Computed values

## copper(II) chloride (CuCl2) (Fm-3m, cubic)
PBE+D3 results
DOS within ~0.2 eV of EF: 1.569 states/eV per atom
mean carrier speed at the Fermi energy: 1.695 10⁵ m/s

## TiNbAlC (P-6m2, hexagonal)
rev-vdW-DF2 results
DOS within ~0.2 eV of EF: 0.337 states/eV per atom

## fluorite-type LuH2 (Fm-3m), +0.75% biaxial strain in the (110) plane
DFT-r2SCAN results
DOS within ~0.2 eV of EF: 0.182 states/eV per atom
mean carrier speed at the Fermi energy: 7.658 10⁵ m/s
E_strain: 0.799 meV/atom
⟨σ∥⟩ (tension positive): 1.619 GPa

## Co2PtNi (Pmmm), on the lattice of Co2PtPd
LAK results
DOS within ~0.2 eV of EF: 0.732 states/eV per atom
mean carrier speed at the Fermi energy: 3.504 10⁵ m/s
electron spin polarization in an energy window around EF: -66.69 %
maximum site-projected spin moment: 2.177 μB

## HgSbO2 (R-3m, rhombohedral)
rVV10 results
DOS within ~0.2 eV of EF: 0.552 states/eV per atom
mean carrier speed at the Fermi energy: 2.516 10⁵ m/s

## MnAg3 (Pmm2, orthorhombic)
DFT-PBEsol results
DOS within ~0.2 eV of EF: 0.488 states/eV per atom
electron spin polarization in an energy window around EF: -40.45 %
maximum site-projected spin moment: 3.693 μB

## niobium disulfide (NbS2), two-dimensional crystal, -1.5% uniaxial strain in its plane, at right angles to a shortest lattice vector
GFN1-xTB (tight binding) results
DOS within ~0.2 eV of EF: 1.456 states/eV per atom
E_strain: 0.909 meV/atom
σ2D (uniaxial, tensile positive): -0.734 N/m

## Sn4PbGe3 (Pm, monoclinic)
DFT-PBE results
DOS within ~0.2 eV of EF: 0.104 states/eV per atom

## Ti2TaVSi4 (Pmm2, orthorhombic), +1.5% biaxial strain in the (001) plane, other dimensions held
DFT-PBE results
DOS within ~0.2 eV of EF: 0.533 states/eV per atom

## TiNbCo4 (F-43m, cubic), +3.6% biaxial strain in the (111) plane
DFT (LDA) results
DOS within ~0.2 eV of EF: 1.672 states/eV per atom
maximum site-projected spin moment: 0.008 μB

## CrAlB3 (Cm), -1% biaxial strain in the (001) plane
DFT-PBEsol results
remark: doubtful
DOS within ~0.2 eV of EF: 0.169 states/eV per atom

## tungsten mononitride (WN) (P63/mmc, hexagonal)
DFT-PBE results
DOS within ~0.2 eV of EF: 0.407 states/eV per atom
mean carrier speed at the Fermi energy: 7.951 10⁵ m/s
shear modulus (VRH average): 233.3 GPa
Young's modulus (Voigt–Reuss–Hill average): 581.5 GPa
relative energy vs. the wurtzite polymorph: -104.3 meV/atom
experimental value: WN (phase not stated): Young's modulus = 390 GPa (single crystal)

## Cs3Rb (Fm-3m, cubic), +2% biaxial strain in the (111) plane
DFT-PBE results
DOS within ~0.2 eV of EF: 1.091 states/eV per atom
mean carrier speed at the Fermi energy: 4.538 10⁵ m/s

## Ti3C2 MXene (P63/mmc, hexagonal)
DFT-r2SCAN results
remark: doubtful
DOS within ~0.2 eV of EF: 0.268 states/eV per atom

## Ni2Cu3 (C2/m)
DFT-PBEsol results
remark: doubtful: the average over energy may be far from the value at the Fermi level itself, and can even change the other way
DOS within ~0.2 eV of EF: 0.820 states/eV per atom

## InVTe4 (P2/m, monoclinic), +2.25% biaxial strain in the (001) plane, other dimensions held
PBE+D3(BJ) results
DOS within ~0.2 eV of EF: 0.770 states/eV per atom
electron spin polarization in an energy window around EF: 18.46 %
maximum site-projected spin moment: 1.053 μB
E_strain: 6.126 meV/atom
⟨σ∥⟩ (tension positive): 1.562 GPa

## BiGaN2 (P3m1, trigonal), on the lattice of InGaN2
DFT (LDA) results
DOS within ~0.2 eV of EF: 0.129 states/eV per atom

## TaWTe4, two-dimensional crystal, -1.5% biaxial strain in its plane
DFT-PBE results
DOS within ~0.2 eV of EF: 0.654 states/eV per atom
E_strain: 4.637 meV/atom
average in-plane stress σ2D (+ tensile, − compressive): -1.352 N/m

## Ca2Zr2Se3Te3 (Amm2, orthorhombic)
DFT-PBE results
DOS within ~0.2 eV of EF: 0.215 states/eV per atom

## InCuO (Cmme, orthorhombic)
DFT-r2SCAN results
remark: doubtful
DOS within ~0.2 eV of EF: 0.080 states/eV per atom

## Hf2Zr2NbN5 (R3m, rhombohedral)
DFT-PBE results
DOS within ~0.2 eV of EF: 0.319 states/eV per atom

## CaCu5-type lanthanum pentanickel (P6/mmm, hexagonal), -1% biaxial strain in the (0001) plane
DFT (LDA) results
DOS within ~0.2 eV of EF: 0.979 states/eV per atom
electron spin polarization in an energy window around EF: -24.52 %
maximum site-projected spin moment: 0.288 μB
E_strain: 2.381 meV/atom
⟨σ∥⟩ (tension positive): -3.051 GPa

## Pd4SiGe (P-6m2, hexagonal), at 6 GPa
DFT-PBE results
DOS within ~0.2 eV of EF: 0.457 states/eV per atom

## ZrTe (P-6m2)
SCAN results
remark: doubtful
DOS within ~0.2 eV of EF: 0.147 states/eV per atom